crystal & space group & case & method & remark & cell spin magnetic moment [μB] & largest local magnetic moment (spin contribution) [μB] \\
\hline
4H-ZnS & - & Cu$_{Zn}$ center (site 2 of 2), +1.6% biaxial strain in the (0001) plane, 1/16 doping & GGA-PBEsol & doubtful & 0.449 & 0.147 \\
Ge$_2$SiN$_4$ & I$\bar{4}$2d & C$_{N}$ center, 1 of 16 replaced & GGA-PBE & - & 0.999 & 0.360 \\